Calculated properties

Crystal; Space group; Case; Functional; Remark; Substitution energy [eV]
monoclinic SiSe2; P21/c, No. 14; substitutional Rh impurity at the Si site (site 2 of 2), substituted fraction x = 1/8; LDA; doubtful: it includes the strain energy of another functional's geometry; 1.6
Ga3AlN3As; Pm; Hg substituting for Ga (site 4 of 6), 1 in 12; TM; doubtful: it includes the strain energy of another functional's geometry; 1.3
trigonal Ta3MoZn8; P3m1, No. 156; substitutional Cu impurity at the Zn site (site 1 of 4), substituted fraction x = 1/24; SevenNet-l3i5 (machine-learned potential); -; 0.2
wadsleyite (Mg2SiO4); Imma; Ga substituting for Si, 1 in 4; MACE-MPA-0 (machine-learned potential); -; 3.5
orthorhombic Y2IrNi3Ga4; C222, No. 21; substitutional Co impurity at the Ni site (4-fold site), substituted fraction x = 1/9; HSE06; -; 0.9
trigonal Zr3SSe4Te; P3m1, No. 156; substitutional P impurity at the S site, substituted fraction x = 1/4; r²SCAN+D3(BJ); -; 2.1
cubic TaCo2Al; Fm-3m, No. 225; substitutional Au impurity at the Co site, substituted fraction x = 1/16; PBEsol; -; 1.7
monoclinic Sr2HfTiO6; C2/m, No. 12; substitutional Sc impurity at the Ti site, substituted fraction x = 1/4; r²SCAN+D3(BJ)-ATM; -; 2.2
Sc2Rh4Cu2B; I4/mmm; Ga substituting for B, 1 in 4; r2SCAN; -; 2.0
monoclinic Ga2S3; -; substitutional Bi impurity at the S site (site 2 of 3), substituted fraction x = 1/18; TM; doubtful: it includes the strain energy of another functional's geometry; 2.3
Ir4NiCuGa2; P4/mmm; Fe substituting for Ni, 1 in 4; r2SCAN; -; -0.7
zinc blende BeS; -; substitutional Sn impurity at the Be site, substituted fraction x = 1/27; r2SCAN; -; 5.3
rhombohedral Zr3NbC2N2; R-3m, No. 166; substitutional Mo impurity at the Nb site, substituted fraction x = 1/4; HSE06; doubtful: it includes the strain energy of another functional's geometry; 1.6
monoclinic Sb4Te3; C2/m, No. 12; substitutional As impurity at the Sb site (site 4 of 4), substituted fraction x = 1/24; PET-OMat-S+D3(BJ) (machine-learned potential); -; 0.3
hexagonal Sr5InGa5; P-6m2, No. 187; substitutional La impurity at the Sr site (5-fold site), substituted fraction x = 1/15; r2SCAN; -; -0.5
tetragonal MnFeSi2; P4/mmm, No. 123; substitutional Ru impurity at the Fe site, substituted fraction x = 1/8; HSE06; -; -1.5